Computed values

- a parallel bilayer of BN in Ab Ab stacking, sites lettered from the bottom, anions in capitals: rev-vdW-DF2 (remark: not checked against measurements; sensitive to the choice of valence shells) energy relative to Ab Bc stacking 26.01 meV per unit cell, vertical distance between the nearest atomic planes of adjacent layers 3.563 Å